DFT results

compound	system	theory	remark	result
Rh(100)-mediated cleavage of adsorbed cyclo[CH(O)CHCHCHCH] into surface-bound C5H5 and O fragments	-	harmonic transition-state theory on optB88-vdW//rev-vdW-DF2	the same calculation in rev-vdW-DF2 missed its lab check on barriers	log10 of the forward rate constant in s⁻¹ at 200 °C 6.5; log10 of the forward rate constant in s⁻¹ at 300 °C 7.7; log10 of the forward rate constant in s⁻¹ at 400 °C 8.6; log10 of the reverse rate constant in s⁻¹ at 300 °C, per site at unit coverages -1.0
breakdown of IrO(CH2CHCHCH2) already adsorbed on iridium (100) into IrO* and CH2CHCHCH2*	-	harmonic transition-state theory on rev-vdW-DF2	this method missed its lab check on barriers; the surface itself rearranges; only an estimate, as no saddle converged	log10 of the forward rate constant in s⁻¹ at 200 °C 0.8; log10 of the forward rate constant in s⁻¹ at 300 °C 2.8; log10 of the forward rate constant in s⁻¹ at 400 °C 4.2; log10 of the reverse rate constant in s⁻¹ at 300 °C, per site at unit coverages -6.9
reaction Ru(cyclo[CCHCHCHCH])(Cp)* → Ru(Cp)* + cyclo[CCHCHCHCH]* on Ru(0001)	-	harmonic transition-state theory on r2SCAN+rVV10//rev-vdW-DF2	the same calculation in rev-vdW-DF2 missed its lab check on barriers; an adsorbate's ring lies on the surface, and has nearly left its metal	log10 of the forward rate constant in s⁻¹ at 200 °C 4.5; log10 of the forward rate constant in s⁻¹ at 300 °C 6.0; log10 of the forward rate constant in s⁻¹ at 400 °C 7.1
dissociation of adsorbed CH2CH into adsorbed C2H2 and H on the Al/Ru-terminated RuAl(110) surface	-	harmonic transition-state theory on rev-vdW-DF2	this method missed its lab check on barriers; the saddle is mainly another motion than the bond's breaking	log10 of the forward rate constant in s⁻¹ at 200 °C 8.7; log10 of the forward rate constant in s⁻¹ at 300 °C 9.4; log10 of the forward rate constant in s⁻¹ at 400 °C 9.9; log10 of the reverse rate constant in s⁻¹ at 300 °C, per site at unit coverages 1.9
O loss from adsorbed MoOBr to give MoBr* and O* on β-Mo2N(001) with Mo/N termination	-	harmonic transition-state theory on r2SCAN+rVV10//rev-vdW-DF2	the same calculation in rev-vdW-DF2 missed its lab check on barriers	log10 of the forward rate constant in s⁻¹ at 200 °C -5.5; log10 of the forward rate constant in s⁻¹ at 300 °C -2.2; log10 of the forward rate constant in s⁻¹ at 400 °C 0.0; log10 of the reverse rate constant in s⁻¹ at 300 °C, per site at unit coverages 9.1
the reaction Zr(CH3)Cp2* → ZrCp2* + CH3* on Al-terminated D023-ZrAl3(110)	-	harmonic transition-state theory on RPBE//rev-vdW-DF2	-	log10 of the forward rate constant in s⁻¹ at 200 °C 8.3; log10 of the forward rate constant in s⁻¹ at 300 °C 9.1; log10 of the forward rate constant in s⁻¹ at 400 °C 9.7; log10 of the reverse rate constant in s⁻¹ at 300 °C, per site at unit coverages 8.3
the reaction CH3CH2OH* → CH3CH2O* + H* on Mo(110) precovered with 2.3 (EtCp) per nm²	1.75 nm² cell	harmonic transition-state theory on RPBE//rev-vdW-DF2	the reactant is unbound in this method, so this means little	log10 of the forward rate constant in s⁻¹ at 200 °C 8.0; log10 of the forward rate constant in s⁻¹ at 300 °C 8.6; log10 of the forward rate constant in s⁻¹ at 400 °C 9.1
the reaction SiHCH2CHCH2* → CH2CHCH2* + SiH* on Ni/Si-terminated NiSi(010) (axes b < a < c)	-	harmonic transition-state theory on optB88-vdW//rev-vdW-DF2	the same calculation in rev-vdW-DF2 missed its lab check on barriers	log10 of the forward rate constant in s⁻¹ at 200 °C 2.6; log10 of the forward rate constant in s⁻¹ at 300 °C 4.4; log10 of the forward rate constant in s⁻¹ at 400 °C 5.7; log10 of the reverse rate constant in s⁻¹ at 300 °C, per site at unit coverages 4.8
the reaction tmeda* → CH3N(CH2)CH2CH2N(CH3)CH3* + H* on Co/Si-terminated CoSi2(110)	tmeda: tetramethylethylenediamine	harmonic transition-state theory on rev-vdW-DF2	this method missed its lab check on barriers	log10 of the forward rate constant in s⁻¹ at 200 °C 5.0; log10 of the forward rate constant in s⁻¹ at 300 °C 6.5; log10 of the forward rate constant in s⁻¹ at 400 °C 7.6; log10 of the reverse rate constant in s⁻¹ at 300 °C, per site at unit coverages 5.7; reactive sticking coefficient at 300 °C (log10) -0.8
PF* + * → F* + P* on Al-terminated Ni2Al3(10-11), with * a surface site	-	harmonic transition-state theory on RPBE//rev-vdW-DF2	-	log10 of the forward rate constant in s⁻¹ at 200 °C 7.9; log10 of the forward rate constant in s⁻¹ at 300 °C 8.7; log10 of the forward rate constant in s⁻¹ at 400 °C 9.3; log10 of the reverse rate constant in s⁻¹ at 300 °C, per site at unit coverages -10.0
O-transfer step from adsorbed CH2CH(CH2)O to the Pt(111) surface, CH2CH(CH2)O* → CH2CHCH2* + O*	-	harmonic transition-state theory on RPBE//rev-vdW-DF2	-	log10 of the forward rate constant in s⁻¹ at 200 °C -0.3; log10 of the forward rate constant in s⁻¹ at 300 °C 2.1; log10 of the forward rate constant in s⁻¹ at 400 °C 3.8; log10 of the reverse rate constant in s⁻¹ at 300 °C, per site at unit coverages 0.5
H-transfer step from adsorbed CH3CH2CH3 to the W(110) surface, CH3CH2CH3* → CH3CHCH3* + H*	-	harmonic transition-state theory on rev-vdW-DF2	this method missed its lab check on barriers	log10 of the forward rate constant in s⁻¹ at 200 °C 7.3; log10 of the forward rate constant in s⁻¹ at 300 °C 8.1; log10 of the forward rate constant in s⁻¹ at 400 °C 8.8; log10 of the reverse rate constant in s⁻¹ at 300 °C, per site at unit coverages 4.5; reactive sticking coefficient at 300 °C (log10) -3.9